DFT results

Task: estimate the r2SCAN result for Sc₁₂Co₆Ge (space group Im-3, no. 204).
Answer: highest magnetic moment on any atom 0.71 Bohr magnetons, μ0M 0.02 T, Fermi-level spin polarization magnitude 16 % and energy change from FM to the most stable non-FM ordering 7 meV per magnetic atom